CaRu2S5O (space group Cm) / SevenNet-0 (machine-learned potential) / θ_D^el: 315.0 K
NbMo2S2Se4 (space group Cm), atomically thin sheet, 1-layer-thick film / r²SCAN+D3(BJ) / ΔH_f: -0.8 eV/atom
BaTeSe2 (space group C2/c) / PET-OMat-S (machine-learned potential) (remark: without LO-TO splitting) / highest phonon wavenumber at q = 0 (without LO–TO splitting): 210 cm^-1
Ni2CuAl2 (11-20) (space group R3m), d_slab = 8.0 Å / r2SCAN / mean nearest-neighbor separation: 2.404 Å / film thickness measured between the outermost atomic centers: 6.926 Å / shortest interatomic distance: 2.304 Å
gamma-Ge3N4 (space group Fd-3m), Rh substituting for Ge (4-fold site), 1 in 12 / r²SCAN+D3(BJ)-ATM (remark: doubtful: the moment doesn't fit the electron count, so bands are partly filled on this k-mesh) / total magnetization of the cell: 0.833 μ_B / largest local magnetic moment (spin contribution): 0.479 μ_B
double perovskite Sr2InNbO6 (space group P2_1/c), germanium substituting for niobium (Ge_Nb), 1-in-4 replacement / r²SCAN+D3(BJ)-ATM (remark: doubtful: it includes the strain energy of another functional's geometry) / substitutional energy: 6.6 eV
Mg2CdHgZn2Te6 (space group C2) / r2SCAN / ΔH_f: -0.7 eV/atom
Pt3CuAl6 (11-20) (space group P3m1), d_slab = 4.2 Å / r²SCAN+SOC / E_vac − E_F: 4.7 eV
Rh4Zn3Sb (space group I4/mmm), cadmium substituting for antimony (Cd_Sb), 1-in-4 replacement / r2SCAN / D(E) averaged from about 0.4 eV below to about 0.4 eV above E_F: 0.303 states/eV per atom
Mg2Ga3AlO8 (space group R3m), neutral Mg-on-Ga antisite, 28-atom cell / r2SCAN / mean radial displacement of the defect's first coordination shell (positive outward): 0.053 Å / greatest distance moved by any host atom: 0.065 Å
RbCdGeAs2 (space group P-1), (110) surface, 12.5 Å film / MGGAC / valence band maximum below the vacuum level: 4.0 eV
Ta2NbWS8 (space group Pmm2), neutral tungsten on the tantalum site (W_Ta) (site 1 of 2), 24-atom supercell, referenced to the pure elements / r²SCAN+D3(BJ) / defect formation enthalpy ΔH_f: 0.9 eV
BaSr2V3O9 (space group P-3m1) / r2SCAN / unit cell dimension a: 5.462 Å / lattice parameter c: 6.683 Å / mean nearest-neighbour (NN) distance of barium for a coordination number of 12: 2.745 Å / mean nearest-neighbour (NN) distance of strontium for a coordination number of 12: 2.723 Å
Fe2Ir5Ni2 (space group C2/m), (100) surface, 10.5 Å film / HSE06 (remark: not the ground state) / E_vac − E_F: 4.7 eV
RbK2LaBr6 (space group R3), neutral lanthanum vacancy (V_La), 40-atom supercell / RS-DDH (remark: doubtful) / calculated largest energy gap near the Fermi level: 3.748 eV
La2Sb (101) (space group P4/nmm), d_slab = 16.4 Å / HSE06 / calculated electronic band gap: 0.0 eV; vs experiment: bulk La2Sb (I4/mmm): band gap 0 eV (a metal, no gap)